Simulation summary

We ran r2SCAN+rVV10 on NMe3 adsorbed on amorphous SiO2 with 4.1 Si-CH3 per nm² (undissociated, 0.69 molecules/nm²) (remark: one small patch, and a learned potential made the glass) and found that its deformation energy of the surface is 0.03 eV, its adsorbate preparation energy is 0.00 eV, its interaction energy between the deformed adsorbate and the deformed surface is -0.55 eV and its non-local van der Waals contribution to the adsorption energy is -0.34 eV.